| compound | space group | functional | screening wavenumber [Å⁻¹] |
|---|---|---|---|
| CdAg₂SiTeS₃ | Cm | a fit to the RPA's screening (on r2SCAN's bands) | 1.25 |
| ilmenite TiMgO₃ | - | a fit to the RPA's screening (on r2SCAN's bands) | 1.45 |
| MgBi₂O₄ | C2/m | a fit to the RPA's screening (on r2SCAN's bands) | 1.32 |
| In₄Bi₂Se₉ | P2₁/m | a fit to the RPA's screening (on r2SCAN's bands) | 1.19 |
| Ga2AlAsSe3 | Cm | a fit to the RPA's screening (on r2SCAN's bands) | 1.18 |
| Ba₃SiO₅ | I4/mcm | a fit to the RPA's screening (on r2SCAN's bands) | 1.38 |
| PbBe₂GeP₄ | I4̄ | a fit to the RPA's screening (on r2SCAN's bands) | 1.24 |
| ZrLa₂Se₅ | Pnma | a fit to the RPA's screening (on r2SCAN's bands) | 1.28 |
| Ga₂SiS | P4̄m2 | a fit to the RPA's screening (on r2SCAN's bands) | 1.22 |
| VCdCuO₄ | Cmcm | a fit to the RPA's screening (on r2SCAN's bands) | 1.37 |
| wurtz-stannite MgCu₂SiSe₄ | - | a fit to the RPA's screening (on r2SCAN's bands) | 1.22 |
| Hf₂La₂O₇ pyrochlore | - | a fit to the RPA's screening (on r2SCAN's bands) | 1.42 |
| BiGeTe₃ | P3̄1m | a fit to the RPA's screening (on r2SCAN's bands) | 1.13 |
| In₅As₃Se₃ | Pmm2 | a fit to the RPA's screening (on r2SCAN's bands) | 1.14 |
| Ga₂Ca₃P₄ | C2/c | a fit to the RPA's screening (on r2SCAN's bands) | 1.24 |
| Ba₃As₂O₈ | R3̄m | a fit to the RPA's screening (on r2SCAN's bands) | 1.39 |
| half-Heusler SnPdZr | - | a fit to the RPA's screening (on r2SCAN's bands) | 1.36 |
| CdZn4Te4S | Imm2 | a fit to the RPA's screening (on r2SCAN's bands) | 1.18 |
| Ti₄PbCa₃O₁₂ | Pm | a fit to the RPA's screening (on r2SCAN's bands) | 1.42 |
| Mg2CdZn2Se5 | Imm2 | a fit to the RPA's screening (on r2SCAN's bands) | 1.18 |
| Bi3InO7 | C2221 | a fit to the RPA's screening (on r2SCAN's bands) | 1.24 |
| WMg₃O₆ | R3̄ | a fit to the RPA's screening (on r2SCAN's bands) | 1.38 |
| Al₄SiO₈ | C2/m | a fit to the RPA's screening (on r2SCAN's bands) | 1.47 |
| InSiAs | Imm2 | a fit to the RPA's screening (on r2SCAN's bands) | 1.18 |
| InCd₂NaTe₄ | I4̄2m | a fit to the RPA's screening (on r2SCAN's bands) | 1.09 |
| CuAu-type In₀.₅Ga₀.₅As | - | a fit to the RPA's screening (on r2SCAN's bands) | 1.18 |
| anti-K2NiF4-type Bi₂Ca₄O | - | a fit to the RPA's screening (on r2SCAN's bands) | 1.18 |
| brownmillerite In₂Sr₂O₅ | Ima2 | a fit to the RPA's screening (on r2SCAN's bands) | 1.35 |
| CdAg₂SiTe₄ | I4̄ | a fit to the RPA's screening (on r2SCAN's bands) | 1.15 |
| ordered Sr₀.₈Ca₀.₂O | R3̄m | a fit to the RPA's screening (on r2SCAN's bands) | 1.39 |
| Ag2ZnSnS4 | I-4 | a fit to the RPA's screening (on r2SCAN's bands) | 1.24 |
| ordered MgGeAs₁.₅P₀.₅ | C2 | a fit to the RPA's screening (on r2SCAN's bands) | 1.16 |